When a (001) surface slab of NiAu (~14 Å thick) is calculated with r2SCAN, the computed bandgap is 0.00 eV.
We ran MS-PBEl on CaPb3Cu4As4F4 [I4mm] (remark: doubtful: it includes the strain energy of another functional's geometry) and found that its ΔE_mix vs. P4/nmm CaCuAsF and P4/nmm PbCuAsF is -6.405 meV/atom.